First-principles data

We ran r2SCAN on r2SCAN+rVV10 geometries on a surface O atom (bonded to Ga, and to Mo of the adsorbate; 1.0 Å above the adsorbate-free surface's top heavy atom) beside reacted MoF6 (split into F4Mo (on Ga and O) and 2 × F (on Ga)) on bare (010) β-Ga2O3 (coverage 0.73 per nm²) (remark: the surface is metastable, as it has a lower form; other products may be lower; less sure, as electrons probably drifted into a level that the hole pulls down) and found that its Bader charge of O with the core hole (hole charge included) is -0.63 e.

When BF_ads on iridium (100) is calculated with RPBE//rev-vdW-DF2 (remark: the same calculation in rev-vdW-DF2 missed its lab check), the energy of formation from BH3(g), HF(g) and H2(g) is -3.23 eV.

We ran DFT-PBEsol on polar orthorhombic (Pca21) ZrO2 with Y on 6.25% of the cation sites and W on 3.12% of the cation sites (stress-free, one quasi-random Zr29Y2WO64 cell, uniform polarization reversal with oxygen crossing the cation planes, through Pbcm) (remark: the same calculation in r2SCAN+rVV10 missed its lab check; real films switch at far lower fields) and found that its forward intrinsic coercive field (maximum-slope estimate from the switching path) is 14.8 MV/cm and its theoretical intrinsic coercivity from the steepest slope of the polarization-reversal path, backward is 14.8 MV/cm.

When the nitrogen interstitial in GaAs (in its lowest form at each charge) is calculated with DFT-HSE06, the hydrostatic strain-induced shift in formation energy for charge state q = 0 at ΔV/V = -1.5% is 75 meV, the hydrostatic strain-induced shift in formation energy for charge state q = 0 at ΔV/V = +1.5% is -73 meV, the change in defect formation energy at -2% biaxial strain in the (001) plane, most favorable orientation, charge state 0 is -149 meV, the change in defect formation energy at +2% biaxial strain in the (001) plane, most favorable orientation, charge state 0 is -246 meV, the ΔE_form (-1% strain, uniaxial stress ∥ [110], q = 0, most stable orientation) is -85 meV and the ΔE_form (+1% strain, uniaxial stress ∥ [110], q = 0, most stable orientation) is -59 meV.

We ran RPBE//r2SCAN+rVV10 on the reaction Ni* + 2 HCl(g) + 2 PMe3(g) → NiCl2(PMe3)2(g) + H2(g) at the added Ni atom (originally bonded to 3 Ni) on Ni(111) carrying one adatom (1.30 nm² cell) (remark: not checked against measurements; another spin state is close in energy) and found that its energy change of the overall reaction per etched atom is -2.49 eV.

We ran DFT-r2SCAN on In on P's site near the interface of pseudomorphic In0.5Ga0.5As on InP(001) (5.2 Å into the InP from interface 1, at a site bonded to 4 In) (remark: one site in one model; not converged with the cell's size; the same calculation in HSE06 missed its lab check) and found that its spacing of the (q/q−1) and (q+1/q) charge transition levels, U_eff = ε(q/q−1) − ε(q+1/q), at q = +1 is 0.28 eV.

We ran r2SCAN+rVV10 on the band of the Si-Cl stretch of Cl bonded to Si (2 modes per cell) at the reacting site after the step HfCl3* → HfCl2* + Cl* (earlier: HfCl4 dissociates at its bond to Cl) on bare Si(100), with buckled dimers (p(2×2)) (1.2 nm² cell) (remark: the product may have lower forms) and found that its harmonic freq. (intensity-weighted avg.) is 532 cm^-1.

We ran r2SCAN on HSE06 geometries on a substitutional vanadium impurity at the titanium site in anatase TiO2 (I4_1/amd, tetragonal) (charge 0, spin 1/2, about Cs symmetry, nucleus: Ti with 6 O at 1.90 to 1.99 Å, 3.01 Å from the atom with the most spin, mean of 2 alike) (remark: not checked against measurements) and found that its ⁴⁷Ti QCC is 4.51 MHz.

When the first transition state in the aqueous oxidation of the Si-Si bond of Si(OH)3-Si(SiH3)(GeH3)2 (a cluster model of SiGe) by peracetic acid (3 further explicit waters, etchant at 1 mol/L, multistep oxidation; at this point: Si-O forms and H transfer) is calculated with ωB97M-V/SMD//B3LYP-D4, the Wiberg bond index of the Si–Si bond to the leaving group is 0.87, the net atomic charge of the silicon centre from intrinsic atomic orbitals is 1.54 e, the partial charge on the leaving silicon from intrinsic atomic orbital analysis is -0.16 e and the Si-O WBO (bond being formed) is 0.24.

We ran DFT-r2SCAN on Mn-substituted 4H-SiC (P63mc, 6.25% of Si atoms replaced, dopant density 3.0×10²¹ cm⁻³) (periodic array of neutral dopants, site beside 4 C (quasi-cubic), at the undoped r2SCAN lattice, a competing form, moved to the site beside 4 C (hexagonal), site symmetry 3m) (remark: not checked against measurements) and found that its energy with respect to the energetically favoured geometry of site symmetry 3m is 0.02 eV, its avg. NN bond length at the Mn atom is 1.957 angstrom, its shortest bond length around Mn is 1.952 angstrom, its maximum Mn–ligand bond length is 1.971 angstrom, its shift of Mn away from its nominal lattice site is 0.00 angstrom and its magnetic moment per dopant atom is 3 μ_B.

When the chromium interstitial in wurtzite BeO is calculated with DFT-r2SCAN (remark: the guest may have taken a host atom's site; this charge state isn't settled), the shortest Cr–O bond length, q = -1 is 1.89 angstrom.

We ran HSE06-D3(BJ)//r2SCAN+rVV10 on the reaction Sn(OiPr)3* + F* + iPrOH(g) → Sn(OiPr)4* + HF(g) at a top Sn atom (originally bonded to 5 O and 1 F) on fluorinated rutile SnO2(110), with 9.3 F per nm² (1.29 nm² cell) (remark: not checked against measurements; a state may be metastable; crowded by its periodic images; sensitive to the slab's thickness) and found that its reaction energy of ligand uptake is 0.61 eV.

We ran DFT-r2SCAN on CoAl (Pm-3m) (in tension along [211], other stresses relaxed) (remark: run without spin, though a magnetic state lies lower at the highest stress) and found that its minimum eigenvalue of the acoustic tensor at 15% tensile strain is 22.3 GPa.

When an In atom (bonded to 6 O; 3.70 Å from the defect) at interstitial H (charge -1; as H on metal; nearest metals In at 1.8 Å, In at 2.1 Å, In at 2.8 Å, In at 3.1 Å and In at 3.2 Å) in amorphous indium zinc oxide with an atomic In:Zn ratio of 5:1 is calculated with LAK on r2SCAN geometries (remark: such values missed their lab check, which had only other elements; a learned potential made the glass; usually not the lowest form at this charge; the sign means little, as η is near 1), the ¹¹⁵In NQCC (C_Q) is 198 MHz.

When a normal Si–O bond near the interface of SiO2 on Si0.5Ge0.5(001) with its lattice strained to that of Si (0.6 Å into the Si0.5Ge0.5 from interface 1, total charge 0, reaction: Si-O + HF → Si-F + H-O) is calculated with DFT-HSE06 (remark: one path at one site in one model; not checked against measurements), the forward activation energy is 1.00 eV, the barrier height for the reverse reaction is 0.47 eV and the energy change of the reaction (products minus reactants) is 0.52 eV.

When a substitutional germanium impurity at the magnesium site in ordered Mg0.5Zn0.5Se (P-4m2, tetragonal) (an ordered alloy) is calculated with G0W0@r2SCAN + r2SCAN+rVV10 relaxation energies (remark: the host's gap may be too narrow; not converged with the cell's size; not checked against measurements), the (2+/1+) charge transition level above the VBM is 1.64 eV and the (1+/0) charge transition level above the VBM is 1.89 eV.